PBE0 gives a Mg atom occupying a Hf lattice site neighboring a Mg atom occupying a Hf lattice site in monoclinic HfO2 (remark: Mg_Hf–Mg_Hf(-4) may not be converged) a binding energy (positive if they attract) (Mg_Hf(-2) + Mg_Hf(-2) → Mg_Hf–Mg_Hf(-4)) of -0.71 eV.

HSE predicts that a Ti atom occupying an Al lattice site neighboring an Y atom occupying an Al lattice site in α-Al2O3 has a binding energy (positive if they attract) (Fermi level at the valence band's top) of -0.09 eV, a binding energy (positive if they attract) (Fermi level at mid-gap) of 0.19 eV, a binding energy (positive if they attract) (Fermi level at the conduction band's bottom) of 0.41 eV and a binding energy (positive if they attract) (between neutral defects) of 0.08 eV.